Calculated properties

We ran HSE06@PBE on HgS₂SeZn₂(100) surface (Imm2, #44) (3.9 Å film) and found that its electron affinity (EA) is 3.46 eV.

When the (10-10) surface plane of lithium hexafluorostannate (Li₂SnF₆) (P-31m, #162) (17.5 Å film) is calculated with r2SCAN+D3(BJ), the electron affinity (EA) is 2.94 eV.

When the (11-20) surface plane of copper indium sulfide (CuInS₂) (P6₃/mmc, #194) (9.8 Å film) is calculated with DFT-PBE, the electron affinity (EA) is 4.59 eV. In the lab, CuInS2 (chalcopyrite, I-42d) shows an electron affinity of 4.04 eV.

When a freestanding sheet of aluminum bromide (AlBr₃) (C2/m, #12) (3 layers) is calculated with PBE+D4, the electron affinity (EA) is 3.19 eV.

We ran optB88-vdW on a sheet of ScSbSTe2 (R3m) (2 layers) (remark: doubtful) and found that its electron affinity (EA) is 3.35 eV.

We ran DFT-PBEsol on the (110) surface of Pb5SeTe4 (I4/mmm) (12.8 Å film) and found that its electron affinity (EA) is 3.71 eV.

We ran DFT-r2SCAN on AlO₄ScZn(11-20) surface (R3m, #160) (8.0 Å film) and found that its electron affinity (EA) is 2.40 eV.

We ran HSEsol on a freestanding sheet of HfSSe (remark: doubtful) and found that its electron affinity (EA) is 4.85 eV.

When 2H-GeSi(11-20) surface (3.9 Å film, hydrogen-capped) is calculated with HSE06@PBE, the electron affinity (EA) is 2.26 eV.

We ran optB86b-vdW on a freestanding sheet of Ga₂SeTe (R3m, #160) (3 layers) (remark: doubtful) and found that its electron affinity (EA) is 4.07 eV.

When the (001) surface plane of calcium iodide (CaI₂) (Pnnm, #58) (9.1 Å film) is calculated with HSE06@PBE, the electron affinity (EA) is 2.08 eV.

When matlockite-type BaFI(100) surface (6.9 Å film) is calculated with DFT-PBEsol, the electron affinity (EA) is 1.57 eV.